DFT results

1. NaLiTe (P4/nmm): r2SCAN+rVV10 energy of formation -1.16 eV per atom
2. F3 K3 Mo1 O3 (R3, #146): r²SCAN energy of formation -2.68 eV per atom
3. As1 Hf1 P1 Ti1 (P-3m1, #164): r²SCAN energy of formation -1.29 eV per atom
4. Al2 S2 Se1 (I4₁md, #109): r2SCAN-L energy of formation -1.14 eV per atom
5. Cr2 Ge1 S6 V1 (R3, #146): PBEsol energy of formation -0.66 eV per atom
6. ZrTaAu8 (Cmmm): r2SCAN+D3(BJ)-ATM energy of formation -0.16 eV per atom
7. TaWN (tantalum tungsten nitride) (P4/nmm, #129): r2SCAN+SOC energy of formation -0.82 eV per atom
8. C5 Si3 W2 (Imm2, #44): r²SCAN energy of formation 0.29 eV per atom
9. Ir3CuAl4 (P4/mmm): r²SCAN energy of formation -0.84 eV per atom
10. As1 Cr1 Mo1 P3 (Cm, #8): r2SCAN+rVV10 energy of formation -0.35 eV per atom
11. Zr₂InN (zirconium indium nitride) (R-3m, #166): PBEsol energy of formation -1.19 eV per atom
12. HfZrTaS₆ (hafnium zirconium tantalum sulfide) (Cm, #8): HSE06+D3(BJ) (remark: doubtful: it includes the strain energy of another functional's geometry) energy of formation -1.60 eV per atom
13. intermetallic TaNb₆Ru₇ (C2/m, #12): HSE06 (remark: doubtful: it includes the strain energy of another functional's geometry) energy of formation -0.49 eV per atom
14. In₄HgTe₃ (indium mercury telluride) (P2/c, #13): PET-OMAD-S (machine-learned potential) energy of formation -0.22 eV per atom
15. Ge1 Ru5 Si4 (P4/mmm, #123): HSE06 (remark: doubtful: it includes the strain energy of another functional's geometry) energy of formation -0.76 eV per atom
16. LaPtI (lanthanum platinum iodide) (P-3m1, #164): r2SCAN+rVV10 (remark: doubtful: it includes the strain energy of another functional's geometry) energy of formation -1.60 eV per atom
17. In2Al2BAs5 (R3m): PBEsol energy of formation -0.06 eV per atom
18. Ba1 Se2 Te1 (C2/c, #15): rVV10 (remark: doubtful: it includes the strain energy of another functional's geometry) energy of formation -1.00 eV per atom
19. intermetallic BaIr₂Sn₂ (Fddd, #70): PBEsol energy of formation -0.36 eV per atom
20. Ge1 Te4 Y5 (I4/m, #87): LDA (remark: doubtful: it includes the strain energy of another functional's geometry) energy of formation -1.40 eV per atom
21. Ca₅MgS₆ (calcium magnesium sulfide) (C2/m, #12): LDA (remark: doubtful: it includes the strain energy of another functional's geometry) energy of formation -2.19 eV per atom
22. Ge1 Si2 Ti3 Zr3 (P-62m, #189): PBEsol energy of formation -0.83 eV per atom
23. BaSrSnO₄ (barium strontium tin oxide) (Cmcm, #63): LDA (remark: doubtful: it includes the strain energy of another functional's geometry) energy of formation -2.70 eV per atom
24. Au4Ag5In (C2/m): SevenNet-l3i5 (machine-learned potential) energy of formation -0.09 eV per atom